1. Ca2Si3GeO10 (P-1): HSE06 (remark: doubtful: it includes the strain energy of another functional's geometry) E_mix (ref. CaGe2O5 and CaSi2O5, both C2/c) -18.15 meV atom⁻¹